First-principles data

amorphous indium gallium zinc oxide with an atomic ratio of In:Ga:Zn = 1:4:1, Ga atom (bonded to 5 O; 2.27 Å from the defect) at interstitial H (charge -1; as a hydroxyl; nearest metals Ga at 2.3 Å, Ga at 2.4 Å, Ga at 2.6 Å, Ga at 2.7 Å and Ga at 2.8 Å) by LAK on r2SCAN geometries (remark: such values missed their lab check; a learned potential made the glass; metals trap two of the electrons, and in HSE06 such forms are almost never as stable as charge +1; includes a lasting rearrangement of the glass) => ⁷¹Ga quadrupole coupling C_Q (eQV_zz/h) -17.8 MHz
amorphous indium gallium zinc oxide with an atomic ratio of In:Ga:Zn = 1:2:1, Ga atom (bonded to 5 O; 2.56 Å from the defect) at an O vacancy (charge 0; the missing O was bonded to 1 In and 3 Ga; nearest metals Ga at 1.4 Å, In at 2.0 Å, Ga at 2.3 Å, Ga at 2.6 Å and Ga at 3.5 Å) by LAK on r2SCAN geometries (remark: such values missed their lab check; a learned potential made the glass) => ⁷¹Ga quadrupole coupling C_Q (eQV_zz/h) 14.5 MHz
indium gallium oxide (amorphous, 1 In per 5 Ga), Ga atom (bonded to 5 O; 3.82 Å from the defect) at interstitial H (charge -1; as H on metal; nearest metals Ga at 1.5 Å, Ga at 2.3 Å, Ga at 2.9 Å, Ga at 3.3 Å and In at 3.4 Å) by LAK on r2SCAN geometries (remark: such values missed their lab check; a learned potential made the glass; usually not the lowest form at this charge) => ⁷¹Ga quadrupole coupling C_Q (eQV_zz/h) -16.1 MHz
amorphous indium gallium zinc oxide with an atomic ratio of In:Ga:Zn = 3:2:1, Ga atom (bonded to 4 O; 3.49 Å from the defect) at an O vacancy holding one H (charge +1; as H on metal; the missing O was bonded to 3 In; nearest metals In at 2.0 Å, In at 2.5 Å, In at 3.2 Å, In at 3.3 Å and Ga at 3.5 Å) by r2SCAN (remark: such values missed their lab check; a learned potential made the glass; the sign means little, as η is near 1) => ⁷¹Ga quadrupole coupling C_Q (eQV_zz/h) 15.2 MHz, EFG asymmetry parameter η 0.94
gallium zinc oxide (amorphous, 5 Ga per 1 Zn), Ga atom (bonded to 5 O; 3.54 Å from the defect) at an O vacancy (charge +2; the missing O was bonded to 3 Ga; nearest metals Ga at 1.9 Å, Ga at 2.2 Å, Ga at 2.3 Å, Ga at 3.0 Å and Ga at 3.5 Å) by LAK on r2SCAN geometries (remark: such values missed their lab check; a learned potential made the glass) => ⁷¹Ga quadrupole coupling C_Q (eQV_zz/h) -14.5 MHz
amorphous Ga2O3, Ga atom (bonded to 4 O; 3.60 Å from the defect) at an O vacancy (charge +2; the missing O was bonded to 3 Ga; nearest metals Ga at 1.9 Å, Ga at 2.2 Å, Ga at 2.9 Å, Ga at 3.0 Å and Ga at 3.2 Å) by r2SCAN (remark: such values missed their lab check; a learned potential made the glass; includes a lasting rearrangement of the glass) => ⁷¹Ga quadrupole coupling C_Q (eQV_zz/h) 11.4 MHz, EFG asymmetry parameter η 0.63
indium gallium oxide (amorphous, 1 In per 2 Ga), Ga atom (bonded to 4 O; to 5 O without the defect; 2.37 Å from the defect) at an O vacancy holding two H (charge 0; as two H on metals; the missing O was bonded to 3 Ga; nearest metals Ga at 1.9 Å, Ga at 2.3 Å, Ga at 2.4 Å, Ga at 2.9 Å and Ga at 3.0 Å) by r2SCAN (remark: such values missed their lab check; a learned potential made the glass) => ⁷¹Ga quadrupole coupling C_Q (eQV_zz/h) 30.1 MHz, EFG asymmetry parameter η 0.39
amorphous In-Ga-Zn oxide (In:Ga:Zn = 1:3:6), Ga atom (bonded to 4 O at 1.83 to 1.91 Å) (the lower in coupling of 2 such), defect-free, quenched sample 5 by r2SCAN with semicore states (remark: such values missed their lab check; a learned potential made the glass) => ⁷¹Ga quadrupole coupling C_Q (eQV_zz/h) 11.9 MHz
gallium zinc oxide (amorphous, 2 Ga per 1 Zn), Ga atom (bonded to 4 O at 1.82 to 1.89 Å), non-defective cell, melt-quench realization 8 by LAK on r2SCAN geometries (remark: such values missed their lab check; a learned potential made the glass) => ⁷¹Ga quadrupole coupling C_Q (eQV_zz/h) 17.7 MHz
amorphous In-Ga-Zn oxide (In:Ga:Zn = 2:3:1), Ga atom (bonded to 5 O; to 4 O without the defect; 2.54 Å from the defect) at interstitial H (charge -1; as a hydroxyl; nearest metals Ga at 2.5 Å, In at 2.6 Å, In at 2.7 Å, In at 3.0 Å and In at 3.2 Å) by HSE06 on r2SCAN geometries (remark: such values missed their lab check; a learned potential made the glass; it may ionize in a larger cell; metals trap two of the electrons, and in HSE06 such forms are almost never as stable as charge +1) => ⁷¹Ga quadrupole coupling C_Q (eQV_zz/h) 24.5 MHz
indium gallium oxide (amorphous, 1 In per 1 Ga), Ga atom (bonded to 4 O; 3.02 Å from the defect) at an O vacancy (charge +2; the missing O was bonded to 1 In and 2 Ga; nearest metals Ga at 2.1 Å, In at 2.3 Å, Ga at 2.4 Å, Ga at 3.0 Å and In at 3.5 Å) by r2SCAN (remark: such values missed their lab check; a learned potential made the glass) => ⁷¹Ga quadrupole coupling C_Q (eQV_zz/h) 9.8 MHz, EFG asymmetry parameter η 0.86
InGaZnO4 in the amorphous phase, Ga atom (bonded to 4 O and 1 H; to 4 O without the defect; 1.83 Å from the defect) at an O vacancy holding one H (charge -1; as H on metal; the missing O was bonded to 2 Ga and 1 Zn; nearest metals Ga at 1.4 Å, Zn at 1.9 Å, Ga at 2.3 Å, Ga at 3.0 Å and Zn at 3.4 Å) by r2SCAN (remark: such values missed their lab check; a learned potential made the glass; it may ionize in a larger cell; metals trap two of the electrons, and in HSE06 such forms are almost never as stable as charge +1; the sign means little, as η is near 1) => ⁷¹Ga quadrupole coupling C_Q (eQV_zz/h) 12.3 MHz, EFG asymmetry parameter η 0.91
gallium zinc oxide (amorphous, 1 Ga per 1 Zn), Ga atom (bonded to 4 O; 3.47 Å from the defect) at interstitial H (charge -1; as H on metal; nearest metals Ga at 1.5 Å, Zn at 2.1 Å, Ga at 2.7 Å, Zn at 2.9 Å and Ga at 3.1 Å) by HSE06 on r2SCAN geometries (remark: such values missed their lab check; a learned potential made the glass; usually not the lowest form at this charge; includes a lasting rearrangement of the glass) => ⁷¹Ga quadrupole coupling C_Q (eQV_zz/h) 14.3 MHz
indium gallium oxide (amorphous, 2 In per 1 Ga), Ga atom (bonded to 4 O; 3.10 Å from the defect) at an O vacancy with one H 4.1 Å away (charge -1; as H on metal; the missing O was bonded to 1 In and 2 Ga; the metals nearest to the vacant site are In at 1.6 Å, In at 1.6 Å, In at 2.9 Å, In at 3.2 Å and Ga at 3.5 Å) by HSE06 on r2SCAN geometries (remark: such values missed their lab check; a learned potential made the glass; metals trap two of the electrons, and in HSE06 such forms are almost never as stable as charge +1) => ⁷¹Ga quadrupole coupling C_Q (eQV_zz/h) 16.4 MHz
amorphous indium gallium zinc oxide with an atomic ratio of In:Ga:Zn = 1:1:4, Ga atom (bonded to 4 O at 1.83 to 1.88 Å) (the higher in coupling of 2 such), non-defective cell, melt-quench realization 5 by r2SCAN with semicore states (remark: such values missed their lab check; a learned potential made the glass) => ⁷¹Ga quadrupole coupling C_Q (eQV_zz/h) 16.8 MHz
amorphous indium gallium zinc oxide with an atomic ratio of In:Ga:Zn = 2:1:1, Ga atom (bonded to 5 O; to 4 O without the defect; 3.76 Å from the defect) at an O vacancy with one H 2.9 Å away (charge -1; as H on metal; the missing O was bonded to 2 In, 1 Ga and 1 Zn; the metals nearest to the vacant site are Ga at 1.6 Å, In at 1.9 Å, Zn at 2.3 Å, In at 2.3 Å and Zn at 3.0 Å) by r2SCAN (remark: such values missed their lab check; a learned potential made the glass; it may ionize in a larger cell; metals trap two of the electrons, and in HSE06 such forms are almost never as stable as charge +1) => ⁷¹Ga quadrupole coupling C_Q (eQV_zz/h) 12.2 MHz, EFG asymmetry parameter η 0.82